DFT results

We ran LAK on a substitutional oxygen impurity at the sulfur site in a sheet of BiSF (25% O doping) (remark: doubtful) and found that its electron affinity is 5.14 eV. When Cu substituting for Ir (site 4 of 4) in VIr8Ni2 (P-1) (1 in 24) is calculated with r²SCAN, the lattice constant a is 3.778 Å, the lattice constant b is 5.986 Å, the lattice constant c is 7.042 Å, the mean distance from the doped site to its 12 nearest neighbours is 2.668 Å and the change in volume per atom is -0.514 %. We ran r²SCAN on monoclinic Hf3V2S10 (C2/m) and found that its magnetic moment is 0.14 μB per atom. We ran r2SCAN+SOC on a substitutional bismuth impurity at the tantalum site in L12 TaIr3 (1 of 8 replaced) and found that its density of states within about 0.4 eV of the Fermi level is 0.416 states/eV per atom.